Relaxed structures from a DFT study of ZrCl4 adsorbed on Si(100)-(2×1), with one Br on each dimer atom

They can include metastable forms and reference structures, such as a clean host or a free molecule. Learned potentials proposed many of the starting structures, and made any amorphous part.

A slab (Br8Cl4H16Si56Zr), relaxed in r2SCAN+rVV10 with the first 32 atoms held:
85
Lattice="10.8715 0 0 0 10.8715 0 0 0 32" pbc="T T F"
H 0.806 0.806 5.004
H 6.24 0.804 5
H 1.912 1.912 5.004
H 7.349 1.914 5
H 3.524 3.524 5.004
H 8.958 3.522 5
H 4.63 4.63 5.004
H 10.067 4.632 5
H 0.804 6.24 5
H 6.242 6.242 5.004
H 1.914 7.349 5
H 7.348 7.348 5.004
H 3.522 8.958 5
H 8.959 8.959 5.004
H 4.632 10.067 5
H 10.066 10.066 5.004
Si 0 0 5.927
Si 5.436 0 5.927
Si 2.718 2.718 5.927
Si 8.154 2.718 5.927
Si 0 5.436 5.927
Si 5.436 5.436 5.927
Si 2.718 8.154 5.927
Si 8.154 8.154 5.927
Si 4.077 1.359 7.286
Si 9.513 1.359 7.286
Si 1.359 4.077 7.286
Si 6.795 4.077 7.286
Si 4.077 6.795 7.286
Si 9.513 6.795 7.286
Si 1.359 9.513 7.286
Si 6.795 9.513 7.286
Si 8.132 0.022 8.644
Si 5.458 2.696 8.642
Si 10.85 2.74 8.644
Si 8.176 5.414 8.641
Si 2.696 5.458 8.643
Si 0.021 8.133 8.643
Si 5.414 8.176 8.643
Si 2.74 10.85 8.641
Si 1.358 1.356 9.921
Si 4.078 4.076 9.92
Si 6.798 6.795 9.921
Si 9.513 9.512 9.923
Si 6.794 1.359 10.078
Si 9.511 4.078 10.078
Si 1.358 6.796 10.077
Si 4.076 9.514 10.078
Si 2.719 2.714 11.239
Si 5.439 5.435 11.239
Si 8.155 8.153 11.246
Si 0 10.87 11.246
Si 5.435 0.001 11.476
Si 8.153 2.719 11.476
Si 10.868 5.439 11.474
Si 2.715 8.157 11.474
Si 9.578 1.295 12.723
Si 4.01 1.424 12.727
Si 1.421 4.007 12.713
Si 6.729 4.144 12.727
Si 4.146 6.733 12.714
Si 9.447 6.862 12.732
Si 6.859 9.447 12.724
Si 1.291 9.577 12.731
Si 2.212 0.505 13.938
Si 0.504 2.214 13.934
Si 4.928 3.225 13.935
Si 3.222 4.931 13.907
Si 7.648 5.941 13.939
Si 5.939 7.649 13.934
Si 10.361 8.663 13.945
Si 8.653 10.372 13.933
Br 8.122 0.032 16.023
Br 5.42 2.733 16.043
Br 10.865 2.738 16.03
Br 8.158 5.426 16.037
Br 2.637 5.515 15.978
Br 5.416 8.16 16.031
Br 2.727 10.864 16.035
Br 10.858 8.165 16.051
Cl 2.659 2.742 18.809
Cl 5.351 5.486 18.821
Cl 1.63 6.436 19.198
Zr 3.271 4.83 19.625
Cl 3.452 4.637 21.93

A slab (Br8Cl4H16Si56Zr), relaxed in r2SCAN+rVV10 with the first 32 atoms held:
85
Lattice="10.8715 0 0 0 10.8715 0 0 0 32" pbc="T T F"
H 0.806 0.806 5.004
H 6.24 0.804 5
H 1.912 1.912 5.004
H 7.349 1.914 5
H 3.524 3.524 5.004
H 8.958 3.522 5
H 4.63 4.63 5.004
H 10.067 4.632 5
H 0.804 6.24 5
H 6.242 6.242 5.004
H 1.914 7.349 5
H 7.348 7.348 5.004
H 3.522 8.958 5
H 8.959 8.959 5.004
H 4.632 10.067 5
H 10.066 10.066 5.004
Si 0 0 5.927
Si 5.436 0 5.927
Si 2.718 2.718 5.927
Si 8.154 2.718 5.927
Si 0 5.436 5.927
Si 5.436 5.436 5.927
Si 2.718 8.154 5.927
Si 8.154 8.154 5.927
Si 4.077 1.359 7.286
Si 9.513 1.359 7.286
Si 1.359 4.077 7.286
Si 6.795 4.077 7.286
Si 4.077 6.795 7.286
Si 9.513 6.795 7.286
Si 1.359 9.513 7.286
Si 6.795 9.513 7.286
Si 8.132 0.022 8.642
Si 5.458 2.696 8.643
Si 10.85 2.74 8.643
Si 8.175 5.415 8.643
Si 2.696 5.458 8.641
Si 0.022 8.132 8.644
Si 5.413 8.177 8.643
Si 2.74 10.85 8.643
Si 1.359 1.359 9.923
Si 4.074 4.076 9.921
Si 6.793 6.795 9.921
Si 9.512 9.515 9.921
Si 6.795 1.358 10.078
Si 9.513 4.077 10.077
Si 1.361 6.794 10.077
Si 4.077 9.513 10.079
Si -0.001 0.001 11.245
Si 2.717 2.719 11.246
Si 5.43 5.437 11.241
Si 8.15 8.157 11.24
Si 5.436 0 11.477
Si 8.155 2.717 11.474
Si 0.003 5.434 11.473
Si 2.719 8.153 11.476
Si 9.58 1.296 12.728
Si 4.013 1.427 12.727
Si 1.424 4.01 12.73
Si 6.723 4.139 12.715
Si 4.142 6.729 12.729
Si 9.452 6.866 12.713
Si 6.859 9.447 12.728
Si 1.293 9.578 12.724
Si 2.218 0.5 13.932
Si 0.509 2.209 13.943
Si 4.929 3.227 13.941
Si 3.219 4.934 13.941
Si 7.652 5.94 13.904
Si 5.944 7.645 13.939
Si 10.364 8.661 13.933
Si 8.657 10.37 13.934
Br 8.14 0.022 16.029
Br 0.02 2.713 16.049
Br 5.437 2.72 16.042
Br 8.196 5.338 15.979
Br 2.693 5.453 16.035
Br 10.86 8.127 16.03
Br 2.746 10.83 16.02
Br 5.462 8.122 16.053
Cl 10.677 5.447 18.727
Cl 8.072 8.255 18.866
Cl 6.989 4.603 19.367
Zr 8.68 6.17 19.689
Cl 9.027 6.382 21.974

A slab (Br8Cl4H16Si56Zr), relaxed in r2SCAN+rVV10 with the first 32 atoms held:
85
Lattice="10.8715 0 0 0 10.8715 0 0 0 32" pbc="T T F"
H 0.806 0.806 5.004
H 6.24 0.804 5
H 1.912 1.912 5.004
H 7.349 1.914 5
H 3.524 3.524 5.004
H 8.958 3.522 5
H 4.63 4.63 5.004
H 10.067 4.632 5
H 0.804 6.24 5
H 6.242 6.242 5.004
H 1.914 7.349 5
H 7.348 7.348 5.004
H 3.522 8.958 5
H 8.959 8.959 5.004
H 4.632 10.067 5
H 10.066 10.066 5.004
Si 0 0 5.927
Si 5.436 0 5.927
Si 2.718 2.718 5.927
Si 8.154 2.718 5.927
Si 0 5.436 5.927
Si 5.436 5.436 5.927
Si 2.718 8.154 5.927
Si 8.154 8.154 5.927
Si 4.077 1.359 7.286
Si 9.513 1.359 7.286
Si 1.359 4.077 7.286
Si 6.795 4.077 7.286
Si 4.077 6.795 7.286
Si 9.513 6.795 7.286
Si 1.359 9.513 7.286
Si 6.795 9.513 7.286
Si 8.132 0.022 8.643
Si 5.459 2.695 8.643
Si 10.85 2.74 8.644
Si 8.176 5.414 8.64
Si 2.696 5.457 8.642
Si 0.022 8.133 8.643
Si 5.414 8.176 8.644
Si 2.74 10.85 8.641
Si 1.359 1.356 9.921
Si 4.077 4.076 9.921
Si 6.798 6.795 9.92
Si 9.513 9.514 9.924
Si 6.796 1.359 10.079
Si 9.511 4.079 10.077
Si 1.359 6.795 10.077
Si 4.076 9.515 10.077
Si 0.002 0 11.247
Si 2.72 2.714 11.241
Si 5.441 5.434 11.239
Si 8.155 8.154 11.245
Si 5.435 0.001 11.476
Si 8.154 2.719 11.476
Si 10.869 5.439 11.473
Si 2.716 8.158 11.473
Si 9.581 1.297 12.726
Si 4.011 1.425 12.73
Si 1.419 4.006 12.714
Si 6.728 4.141 12.728
Si 4.149 6.735 12.711
Si 9.449 6.864 12.728
Si 6.858 9.447 12.724
Si 1.291 9.577 12.732
Si 2.216 0.502 13.94
Si 0.509 2.212 13.94
Si 4.925 3.228 13.94
Si 3.221 4.936 13.9
Si 7.653 5.939 13.933
Si 5.943 7.646 13.937
Si 10.36 8.665 13.946
Si 8.652 10.374 13.931
Br 8.11 0.046 16.015
Br 0.017 2.726 16.043
Br 8.184 5.41 16.022
Br 2.637 5.526 15.968
Br 5.425 8.147 16.038
Br 2.736 10.85 16.035
Br 5.394 2.755 16.058
Br 10.854 8.178 16.055
Cl 5.658 5.425 18.827
Cl 2.34 7.332 19.001
Cl 2.378 3.461 19.108
Zr 3.497 5.42 19.677
Cl 3.662 5.49 21.99

A slab (Br8Cl4H16Si56Zr), relaxed in r2SCAN+rVV10 with the first 32 atoms held:
85
Lattice="10.8715 0 0 0 10.8715 0 0 0 32" pbc="T T F"
H 0.806 0.806 5.004
H 6.24 0.804 5
H 1.912 1.912 5.004
H 7.349 1.914 5
H 3.524 3.524 5.004
H 8.958 3.522 5
H 4.63 4.63 5.004
H 10.067 4.632 5
H 0.804 6.24 5
H 6.242 6.242 5.004
H 1.914 7.349 5
H 7.348 7.348 5.004
H 3.522 8.958 5
H 8.959 8.959 5.004
H 4.632 10.067 5
H 10.066 10.066 5.004
Si 0 0 5.927
Si 5.436 0 5.927
Si 2.718 2.718 5.927
Si 8.154 2.718 5.927
Si 0 5.436 5.927
Si 5.436 5.436 5.927
Si 2.718 8.154 5.927
Si 8.154 8.154 5.927
Si 4.077 1.359 7.286
Si 9.513 1.359 7.286
Si 1.359 4.077 7.286
Si 6.795 4.077 7.286
Si 4.077 6.795 7.286
Si 9.513 6.795 7.286
Si 1.359 9.513 7.286
Si 6.795 9.513 7.286
Si 8.133 0.022 8.643
Si 5.457 2.697 8.643
Si 10.85 2.74 8.641
Si 8.176 5.414 8.644
Si 2.695 5.459 8.643
Si 0.022 8.133 8.643
Si 5.414 8.176 8.641
Si 2.74 10.85 8.644
Si 1.356 1.359 9.921
Si 4.075 4.077 9.921
Si 6.795 6.798 9.921
Si 9.513 9.513 9.924
Si 6.795 1.359 10.077
Si 9.515 4.076 10.077
Si 1.359 6.796 10.079
Si 4.078 9.511 10.078
Si 0 0.001 11.246
Si 2.713 2.719 11.241
Si 5.433 5.44 11.24
Si 8.153 8.155 11.245
Si 8.158 2.716 11.473
Si 0.001 5.435 11.476
Si 2.719 8.154 11.477
Si 5.438 10.87 11.474
Si 9.578 1.292 12.73
Si 4.007 1.421 12.715
Si 1.425 4.011 12.729
Si 6.735 4.149 12.713
Si 4.142 6.729 12.728
Si 9.447 6.86 12.723
Si 6.863 9.45 12.728
Si 1.297 9.581 12.727
Si 2.213 0.509 13.941
Si 0.502 2.216 13.94
Si 4.936 3.223 13.904
Si 3.227 4.927 13.938
Si 7.647 5.944 13.934
Si 5.94 7.653 13.934
Si 10.373 8.653 13.932
Si 8.664 10.362 13.943
Br 2.723 0.009 16.044
Br 5.493 2.63 15.977
Br 10.845 2.736 16.034
Br 8.149 5.415 16.031
Br 0.035 8.113 16.019
Br 5.418 8.178 16.027
Br 2.746 5.403 16.053
Br 8.175 10.862 16.051
Cl 7.891 2.703 18.771
Cl 5.376 5.595 18.831
Cl 4.161 1.992 19.35
Zr 5.9 3.501 19.686
Cl 6.212 3.732 21.974

A slab (Br8Cl4H16Si56Zr), relaxed in r2SCAN+rVV10 with the first 32 atoms held:
85
Lattice="10.8715 0 0 0 10.8715 0 0 0 32" pbc="T T F"
H 0.806 0.806 5.004
H 6.24 0.804 5
H 1.912 1.912 5.004
H 7.349 1.914 5
H 3.524 3.524 5.004
H 8.958 3.522 5
H 4.63 4.63 5.004
H 10.067 4.632 5
H 0.804 6.24 5
H 6.242 6.242 5.004
H 1.914 7.349 5
H 7.348 7.348 5.004
H 3.522 8.958 5
H 8.959 8.959 5.004
H 4.632 10.067 5
H 10.066 10.066 5.004
Si 0 0 5.927
Si 5.436 0 5.927
Si 2.718 2.718 5.927
Si 8.154 2.718 5.927
Si 0 5.436 5.927
Si 5.436 5.436 5.927
Si 2.718 8.154 5.927
Si 8.154 8.154 5.927
Si 4.077 1.359 7.286
Si 9.513 1.359 7.286
Si 1.359 4.077 7.286
Si 6.795 4.077 7.286
Si 4.077 6.795 7.286
Si 9.513 6.795 7.286
Si 1.359 9.513 7.286
Si 6.795 9.513 7.286
Si 8.132 0.022 8.643
Si 5.458 2.697 8.642
Si 10.85 2.74 8.643
Si 8.178 5.412 8.642
Si 2.696 5.458 8.643
Si 0.021 8.132 8.642
Si 5.415 8.175 8.642
Si 2.739 10.851 8.643
Si 1.358 1.36 9.924
Si 4.077 4.077 9.921
Si 6.797 6.793 9.919
Si 9.513 9.513 9.922
Si 6.796 1.363 10.078
Si 9.514 4.076 10.08
Si 1.356 6.794 10.078
Si 4.077 9.513 10.075
Si 10.869 0 11.246
Si 2.717 2.72 11.245
Si 5.439 5.434 11.24
Si 8.156 8.15 11.241
Si 5.436 0.003 11.47
Si 8.156 2.719 11.48
Si -0.001 5.434 11.479
Si 2.715 8.155 11.47
Si 9.579 1.293 12.733
Si 4.012 1.425 12.722
Si 1.425 4.011 12.731
Si 6.731 4.145 12.728
Si 4.139 6.727 12.712
Si 9.445 6.859 12.729
Si 6.863 9.451 12.713
Si 1.294 9.578 12.724
Si 2.219 0.501 13.935
Si 0.508 2.21 13.94
Si 4.934 3.221 13.933
Si 3.229 4.932 13.933
Si 7.64 5.95 13.94
Si 5.932 7.658 13.915
Si 10.37 8.656 13.935
Si 8.658 10.36 13.936
Cl 5.41 8.167 15.844
Br 5.45 2.695 16.027
Br 10.853 2.734 16.035
Br 2.754 5.475 16.034
Br 0.023 8.14 16.032
Br 2.759 10.833 16.021
Br 8.108 10.832 16.035
Br 8.117 5.472 16.056
Cl 5.556 0.036 18.695
Br 2.872 8.061 18.816
Cl 6.737 7.314 19.22
Zr 5.058 8.854 19.665
Cl 4.904 9.142 21.962
